Simulation summary

Formula; Case; Theory; Remark; Total spin-up minus spin-down population of the Ga atoms [electrons]; Total spin-up minus spin-down population of the Mn atoms [electrons]; Total spin-up minus spin-down population of the N atoms [electrons]
α-gallium mononitride; Mn_Ga-N_i complex, charge +1, spin 2, about Cs symmetry; DD-PBE0 on HSE06 geometries; "a state with opposed spins is lower; not HSE06's ground state"; 0.14; 3.08; 0.79